cubic purple plague (Fm-3m, #225), complex of one Au atom on an Al site and one Al vacancy by PBEsol + transition-state theory with r2SCAN vibrations (remark: the same calculation in r2SCAN missed its lab check on diffusion in compounds) → log10 of the defect diffusion coefficient in cm²/s at 300 °C -10.4
tetragonal zirconium trialuminide (I4/mmm, #139), complex of one Al atom on an Zr site and one Zr vacancy, D023 structure by RPBE + transition-state theory with r2SCAN vibrations (remark: the same calculation in r2SCAN missed its lab check on diffusion in compounds; a lower path may exist) → log10 of the defect diffusivity in the basal plane in cm²/s at 300 °C -28.5
surface Hf vacancy on Hf/Si-terminated Hf2Si(101) (CuAl2 structure), ideal cut, lowest-energy termination by PBEsol + transition-state theory with r2SCAN vibrations (remark: the same calculation in r2SCAN missed its lab check on pure metals' adatoms; this ideal face wouldn't be stable in equilibrium; the path runs obliquely to this direction) → log10 of the in-plane defect diffusivity perpendicular to [-1-11] in cm²/s at 300 °C -22.5, log10 of the surface mass-transport diffusivity δD (cm³/s) at 100 °C across [-1-11], stoichiometric crystal -51.7, log10 of the surface mass-transport diffusivity δD (cm³/s) at 300 °C across [-1-11], stoichiometric crystal -37.0, log10 of the surface mass-transport diffusivity δD (cm³/s) at 400 °C across [-1-11], stoichiometric crystal -32.9
hexagonal palladium silicide (P-62m, #189), Si interstitial (Si_{i}) by r2SCAN + transition-state theory with r2SCAN vibrations (remark: this method missed its lab check on diffusion in compounds; the barrier is too low for transition-state theory; the vibrations may not be converged with the k-points; the crystal distorts easily, so it may depend on the cell; may be far off, as the crystal is nearly unstable) → base-10 logarithm of the c-axis defect diffusivity in cm²/s at 300 °C -3.6
NiSi (Pnma), Ni-Si divacancy by RPBE + transition-state theory with r2SCAN vibrations (remark: the same calculation in r2SCAN missed its lab check on diffusion in compounds) → log10 of the defect diffusion coefficient along the b axis in cm²/s at 300 °C -8.5
extra Si atom adsorbed on the terminating Si layer of MnP-type PdSi(100), ideal cut by PBEsol + transition-state theory with r2SCAN vibrations (remark: the same calculation in r2SCAN missed its lab check on pure metals' adatoms; a lower path may exist; another, rearranged cut of this plane is lower; this ideal face wouldn't be stable in equilibrium) → log10 of the [010]-direction defect diffusion coefficient in cm²/s at 300 °C -5.5
orthorhombic zirconium disilicide (Cmcm, #63), Si vacancy (V_{Si}) by PBEsol + transition-state theory with r2SCAN vibrations (remark: the same calculation in r2SCAN missed its lab check on diffusion in compounds) → log10 of the defect diffusion coefficient along the b axis in cm²/s at 300 °C -15.2
ZrAl (Cmcm), Zr on Al's site paired with one Al vacancy by r2SCAN + transition-state theory with r2SCAN vibrations (remark: this method missed its lab check on diffusion in compounds; uses lower magnetic states in which it wasn't relaxed) → log10 of the defect diffusion coefficient along the a axis in cm²/s at 300 °C -18.0
tetragonal Al3Ru2 (I4/mmm, #139), Al interstitial (Al_{i}) by PBEsol + transition-state theory with r2SCAN vibrations (remark: the same calculation in r2SCAN missed its lab check on diffusion in compounds; the barrier is too low for transition-state theory; uses lower magnetic states in which it wasn't relaxed) → log10 of the defect diffusivity in the basal plane in cm²/s at 300 °C -3.5
Zr4Al3 (P6/mmm), Al vacancy by PBEsol + transition-state theory with r2SCAN vibrations (remark: the same calculation in r2SCAN missed its lab check on diffusion in compounds; a lower path may exist) → base-10 logarithm of the c-axis defect diffusivity in cm²/s at 300 °C -53.2
tetragonal lanthanum disilicide (I41/amd, #141), La interstitial (La_{i}) by r2SCAN + transition-state theory with r2SCAN vibrations (remark: this method missed its lab check on diffusion in compounds; its lowest form is La on Si's site plus Si interstitial; a lower path may exist) → base-10 logarithm of the c-axis defect diffusivity in cm²/s at 300 °C -13.7
orthorhombic titanium disilicide (Fddd, #70), Ti vacancy (V_{Ti}), with a the shortest axis and c the longest by RPBE + transition-state theory with r2SCAN vibrations (remark: the same calculation in r2SCAN missed its lab check on diffusion in compounds) → log10 of the defect diffusion coefficient along the b axis in cm²/s at 300 °C -31.6
Si atom adsorbed on Pt-terminated Pt2Si(101) (I4/mmm phase), ideal cut, lowest-energy termination by r2SCAN + transition-state theory with r2SCAN vibrations (remark: this method missed its lab check on pure metals' adatoms; this ideal face wouldn't be stable in equilibrium) → log10 of the [010]-direction defect diffusion coefficient in cm²/s at 300 °C -5.9, log10 of the surface mass-transport diffusivity δD (cm³/s) at 100 °C along [010], stoichiometric crystal -29.3, log10 of the surface mass-transport diffusivity δD (cm³/s) at 300 °C along [010], stoichiometric crystal -22.6, log10 of the surface mass-transport diffusivity δD (cm³/s) at 400 °C along [010], stoichiometric crystal -20.8
the Al adatom on Al/Ta-terminated D022 Al3Ta(112), ideal cut by r2SCAN + transition-state theory with r2SCAN vibrations (remark: this method missed its lab check on pure metals' adatoms; uses lower magnetic states in which it wasn't relaxed) → log10 of the [11-1]-direction defect diffusion coefficient in cm²/s at 300 °C -3.9, log10 of the surface mass-transport diffusivity δD (cm³/s) at 100 °C along [11-1], stoichiometric crystal -21.1, log10 of the surface mass-transport diffusivity δD (cm³/s) at 300 °C along [11-1], stoichiometric crystal -17.1, log10 of the surface mass-transport diffusivity δD (cm³/s) at 400 °C along [11-1], stoichiometric crystal -16.1
tetragonal ditantalum silicide (I4/mcm, #140), Ta vacancy (V_{Ta}) by r2SCAN + transition-state theory with r2SCAN vibrations (remark: this method missed its lab check on diffusion in compounds) → base-10 logarithm of the c-axis defect diffusivity in cm²/s at 300 °C -29.0
single Ca vacancy at the Ca-terminated CaSi(010) surface (CrB type), ideal cut, lowest-energy termination by PBEsol + transition-state theory with r2SCAN vibrations (remark: the same calculation in r2SCAN missed its lab check on pure metals' adatoms) → log10 of the in-plane defect diffusivity perpendicular to [001] in cm²/s at 300 °C -16.5, log10 of the surface mass-transport diffusivity δD (cm³/s) at 100 °C across [001], stoichiometric crystal -45.0, log10 of the surface mass-transport diffusivity δD (cm³/s) at 300 °C across [001], stoichiometric crystal -32.5, log10 of the surface mass-transport diffusivity δD (cm³/s) at 400 °C across [001], stoichiometric crystal -29.1